crystal, space group, system, functional, strain normal to the (0001) plane [%]
LiMg2Mn3O8, R3m, "(0001) biaxial strain, ε = -2.4%", GGA-PBEsol, 1.675